Calculated properties

We ran ωB97X-D3(BJ) on the gas-phase protolysis Pt(CH3)3Cp + PH3 → Pt(CH3)2(PH2)Cp + CH4 and found that its distance between the newly bonded Pt and P atoms in the first product is 2.30 Å, its Mayer bond order of the new Pt-P bond in the first product is 0.97, its q_Pt (Hirshfeld, product 1) is 0.44 e, its newly formed H–C bond distance in product 2 is 1.10 Å and its Mayer bond order (MBO) of the newly formed H–C bond in the second product is 1.00.